With r²SCAN, we obtain for Ga at the Σ3 symmetric tilt boundary with (111) boundary plane and [11̄0] tilt axis in fcc Cu (substituting for Cu on the boundary plane, one solute atom per 0.66 nm²) (remark: this method missed its lab check) a segregation energy from a substitutional site in bulk Cu (negative if bound) of 0.00 eV.